First-principles data

With PBEsol on rescaled r2SCAN geometries, we obtain for the Cu-S complex formed by replacing two Ru atoms with one Cu and one S in Ru in P6$_3$/mmc, hexagonal (96-site supercell) (remark: the same calculation in r2SCAN missed its lab check on indium's pairs in Cu and Ag) a binding energy (most stable structure identified, positive for attraction and negative for repulsion) of 0.387 eV.
With RPBE on rescaled r2SCAN geometries, we obtain for the Cu-S complex formed by replacing two Mo atoms with one Cu and one S in Mo in Im-3m, cubic (108-site supercell) (remark: the same calculation in r2SCAN missed its lab check on indium's pairs in Cu and Ag) a binding energy (most stable structure identified, positive for attraction and negative for repulsion) of 0.235 eV.